Computed values

[PBEsol at r²SCAN's lattice] diamond cubic Si [Fd-3m], C on Si's site next to Zn on Si's site, charge -2, C3v symmetry: C–Si separation averaged over 3 neighbours of the defect's carbon atom (64-site supercell, single-k-point sampling) = 1.942 angstrom